DFT results

- amorphous HfO2 with 6.7 OH per nm², reaction HfCl4 → HfCl3* + Cl* at a full inhibitor layer of aniline (bound by aniline + OH* → C6H6N* + H2O; 4.2 per nm²), 1.19 nm² cell: r²SCAN+rVV10 (remark: an unconfirmed saddle; one patch of a glass that a learned potential made; other bonds change too) reacting Hf-O distance at the transition state (shorter of two) 2.16 Å, reacting Hf-O distance at the transition state (longer of two) 2.20 Å, reacting Cl-Hf distance at the transition state (shorter of two) 2.60 Å, reacting Cl-Hf distance at the transition state (longer of two) 2.85 Å
- model Ru native oxide: disordered RuO2 overlayer on Ru(0001), 3.8 OH per nm², reaction [C2H3O2]* + HfCl4 → Cl* + [C2H3O2]HfCl3* at a full inhibitor layer of acetic acid (bound by AcOH + OH* → C2H3O2* + H2O; 3.8 per nm²), less one molecule per cell,, slab cell with a surface area of 1.57 nm²: r²SCAN+rVV10 (remark: one patch of a glass that a learned potential made; the reference layer relaxed to a lower form) reacting Hf-O distance at the transition state 2.66 Å, reacting Hf-Cl distance at the transition state 3.12 Å, reacting Cl-Ru distance at the transition state 3.47 Å, reacting O-Ru distance at the transition state 2.20 Å
- clean W(110), reaction [C2H5O]* + HfCl4 → Cl* + [C2H5O]HfCl3 at a full inhibitor layer of ethanol (bound by EtOH → C2H5O* + ½ H2; 6.7 per nm²), slab cell with a surface area of 1.48 nm²: r²SCAN+rVV10 (remark: an unconfirmed saddle) reacting Hf-O distance at the transition state 2.78 Å, reacting Hf-Cl distance at the transition state 2.39 Å, reacting Cl-W distance at the transition state 4.03 Å
- OH-terminated amorphous SiO2 (4.1 OH nm⁻²), reaction [CHO2]* + HfCp(NMe2)3 → NMe2* + [CHO2]Hf(C5H5)(NMe2)2 (HfCp(NMe2)3 = (cyclopentadienyl)tris(dimethylamido)hafnium) at a full inhibitor layer of HCOOH (bound by HCOOH + OH* → CHO2* + H2O; 4.1 per nm²), slab cell with a surface area of 1.45 nm²: r²SCAN+rVV10 (remark: one patch of a glass that a learned potential made; the slab has a lower form) reacting Hf-O distance at the transition state 2.70 Å, reacting N-Si distance at the transition state 2.81 Å, reacting Hf-N distance at the transition state 2.21 Å, reacting O-Si distance at the transition state 1.68 Å
- bare Cu(111), reaction [C2H3O2]* + HfCl4 → Cl* + [C2H3O2]HfCl3* at a full inhibitor layer of acetic acid (bound by AcOH → C2H3O2* + ½ H2; 6.7 per nm²), 1.48 nm² cell: r²SCAN+rVV10 reacting Hf-O distance at the transition state 2.96 Å, reacting Hf-Cl distance at the transition state 2.39 Å, reacting Cl-Cu distance at the transition state 3.84 Å
- wz-CoO(0001) with 5.7 bridging OH nm⁻², as a model of the native oxide on cobalt, reaction [C5H7O2]* + Hf(NMe2)4 → NMe2* + [C5H7O2]Hf(NMe2)3* (Hf(NMe2)4 = tetrakis(dimethylamido)hafnium) at a full inhibitor layer of acetylacetone (enol) (bound by Hacac + OH* → C5H7O2* + H2O; 2.8 per nm²), slab cell with a surface area of 1.40 nm²: r²SCAN+rVV10 (remark: an unconfirmed saddle; other bonds change too) reacting Hf-O distance at the transition state 2.62 Å, reacting N-Co distance at the transition state 2.05 Å, reacting Hf-N distance at the transition state 2.57 Å
- bare Ru(0001), reaction Hf(OtBu)4 → Hf(OtBu)3* + OtBu* (Hf(OtBu)4 = tetrakis(tert-butoxo)hafnium) at a full inhibitor layer of butanal (bound by butanal → C4H7O* + ½ H2; 3.8 per nm²), 1.57 nm² cell: r²SCAN+rVV10 (remark: the inhibitors move aside, over an unknown barrier) reacting Hf-O distance at the transition state 2.83 Å, reacting O-Ru distance at the transition state 2.51 Å
- clean Mo(110), reaction [C2H5O]* + HfCl4 → Cl* + [C2H5O]HfCl3 at a full inhibitor layer of ethanol (bound by EtOH → C2H5O* + ½ H2; 5.9 per nm²), less one molecule per cell,, slab cell with a surface area of 1.54 nm²: r²SCAN+rVV10 (remark: the reference layer relaxed to a lower form) reacting Hf-O distance at the transition state 2.84 Å, reacting Hf-Cl distance at the transition state 2.46 Å, reacting Cl-Mo distance at the transition state 3.75 Å, reacting O-Mo distance at the transition state 2.35 Å
- pristine C54-TiSi2(001), reaction [C2H5O]* + HfCl4 → Cl* + [C2H5O]HfCl3 at a full inhibitor layer of ethanol (bound by EtOH → C2H5O* + H*; 5.1 per nm²), slab cell with a surface area of 1.57 nm²: r²SCAN+rVV10 (remark: the slab has a lower form) reacting Hf-O distance at the transition state 2.14 Å, reacting Hf-Cl distance at the transition state 3.01 Å, reacting Cl-Si distance at the transition state 2.19 Å
- amorphous WO3 with an OH density of 4.1 nm⁻², as a model of native W oxide, reaction [C2H3O2]* + HfCl4 → Cl* + [C2H3O2]HfCl3 at a full inhibitor layer of acetic acid (bound by AcOH + OH* → C2H3O2* + H2O; 3.4 per nm²), slab cell with a surface area of 1.46 nm²: r²SCAN+rVV10 (remark: an unconfirmed saddle; one patch of a glass that a learned potential made) reacting Hf-O distance at the transition state 2.36 Å, reacting Cl-W distance at the transition state 3.31 Å, reacting Hf-Cl distance at the transition state 2.44 Å, reacting O-W distance at the transition state 2.08 Å